PBE+D3(BJ) predicts that an atomically thin sheet of BiSb3SeTe5 in Cm (layer count 2) has an average nearest-neighbor distance of 3.004 Å, a vertical height h between the lowest and highest atoms of 17.40 Å and an avg. interlayer spacing of 9.996 Å.
PBE+D3(BJ) gives an atomically thin sheet of NbSSe in P-3m1 (layer count 2) an average nearest-neighbor distance of 2.505 Å, a vertical height h between the lowest and highest atoms of 9.246 Å and an avg. interlayer spacing of 5.930 Å.
PBE predicts that the intermetallic PtCu5(010) surface in C2/m (11.8 Å thin film) has an average nearest-neighbor distance of 2.559 Å, a vertical distance between the film's topmost and bottommost nuclei of 10.31 Å and a shortest interatomic distance of 2.537 Å.
PBE+D3(BJ) gives an atomically thin sheet of hafnium telluride HfTe2 in P-3m1 (layer count 5) an average nearest-neighbor distance of 2.872 Å, a vertical height h between the lowest and highest atoms of 30.00 Å and an avg. interlayer spacing of 6.599 Å.